At the r2SCAN level, triclinic CaZn<sub>2</sub>(PO<sub>4</sub>)<sub>2</sub> (calcium zinc phosphate) (#2) shows a distance to the next valence band of 0.07 eV.
According to r2SCAN+rVV10, orthorhombic BaIn<sub>2</sub>Se<sub>4</sub> (#66) has a distance to the next valence band of 0.00 eV.
At the r2SCAN level, Sr4N2S (Cmcm) shows a distance to the next valence band of 0.00 eV.
According to r2SCAN, hexagonal Li<sub>8</sub>SiO<sub>6</sub> (octalithium silicate) (#185) has a distance to the next valence band of 0.00 eV.
According to r2SCAN+rVV10, trigonal KScGeBr<sub>6</sub> (#163) has a distance to the next valence band of 0.00 eV.
At the r2SCAN level, triclinic NaPr(SeO<sub>4</sub>)<sub>2</sub> (#2) shows a distance to the next valence band of 0.06 eV.
According to r2SCAN, rhombohedral Tl<sub>3</sub>MoO<sub>3</sub>F<sub>3</sub> (#146) has a distance to the next valence band of 0.43 eV.
At the r2SCAN+rVV10 level, tetragonal HgAl<sub>2</sub>Po<sub>4</sub> (#82) shows a distance to the next valence band of 0.00 eV.
At the r2SCAN+rVV10 level, monoclinic C<sub>2</sub>H<sub>6</sub>Cd (#14) shows a distance to the next valence band of 0.00 eV.
According to r2SCAN, rhombohedral Li<sub>7</sub>SbO<sub>6</sub> (#146) has a distance to the next valence band of 0.00 eV.
At the r2SCAN+rVV10 level, monoclinic C<sub>32</sub>H<sub>32</sub>N<sub>2</sub>O<sub>4</sub>Zn (#5) shows a distance to the next valence band of 0.00 eV.
At the r2SCAN+rVV10 level, β-cuprous iodide (#186) shows a distance to the next valence band of 0.00 eV.
According to r2SCAN, cubic ZnTa<sub>4</sub>S<sub>8</sub> (#216) has a distance to the next valence band of 0.00 eV.
At the r2SCAN+rVV10 level, triclinic Te<sub>2</sub>I<sub>2</sub>Br<sub>2</sub> (#1) shows a distance to the next valence band of 0.28 eV.
According to r2SCAN, RbLi(BH4)2 (Cmc21) has a distance to the next valence band of 0.00 eV.
At the r2SCAN+rVV10 level, monoclinic Na<sub>3</sub>Dy<sub>2</sub>AcTe<sub>6</sub> (#12) shows a distance to the next valence band of 0.00 eV.
At the r2SCAN+rVV10 level, Cs2TlSb (Imm2) shows a distance to the next valence band of 0.35 eV.
According to r2SCAN+rVV10, zinc tetracyanoborate (#164) has a distance to the next valence band of 0.00 eV.
According to r2SCAN, monoclinic Ag<sub>6</sub>Si<sub>2</sub>O<sub>7</sub> (silver disilicate) (#12) has a distance to the next valence band of 0.11 eV.
At the r2SCAN+rVV10 level, monoclinic Ag<sub>2</sub>HgI<sub>3</sub>Br (#8) shows a distance to the next valence band of 0.00 eV.
According to r2SCAN, tetragonal Li<sub>2</sub>CaGeSe<sub>4</sub> (#121) has a distance to the next valence band of 0.39 eV.
According to r2SCAN, tetragonal Li<sub>2</sub>Ti<sub>2</sub>Pt<sub>2</sub>GaAl (#115) has a distance to the next valence band of 0.01 eV.
According to r2SCAN+rVV10, monoclinic Bi<sub>4</sub>SnS<sub>7</sub> (#8) has a distance to the next valence band of 0.90 eV.
At the r2SCAN level, triclinic LiCdBO<sub>3</sub> (lithium cadmium borate) (#2) shows a distance to the next valence band of 0.20 eV.